Simulation summary

r2SCAN+rVV10 gives Na<sub>2</sub>AgBi [P6<sub>3</sub>/mmc] an E<sub>f</sub> of -0.31 eV atom⁻¹.

r²SCAN predicts that NaMg(HCO<sub>2</sub>)<sub>3</sub> [P2<sub>1</sub>3] has an E<sub>f</sub> of -1.42 eV atom⁻¹.

r²SCAN predicts that CdSn<sub>2</sub>Se<sub>3</sub> [P-3m1] has an E<sub>f</sub> of -0.48 eV atom⁻¹.

r²SCAN predicts that AlRhO<sub>3</sub> [R-3] has an E<sub>f</sub> of -2.02 eV atom⁻¹.

r²SCAN predicts that Rb3BN2 [R-3c] has an E<sub>f</sub> of -0.50 eV atom⁻¹.

HSE06+D3 gives Lu<sub>2</sub>Br<sub>2</sub>Cl [C2/m] an E<sub>f</sub> of -1.77 eV atom⁻¹.

r²SCAN gives Ba<sub>2</sub>ZnS<sub>3</sub> [Pnma] an E<sub>f</sub> of -1.96 eV atom⁻¹.

GGA-PBE predicts that Zr<sub>2</sub>InC MAX phase [P6<sub>3</sub>/mmc] has an E<sub>f</sub> of -0.73 eV atom⁻¹.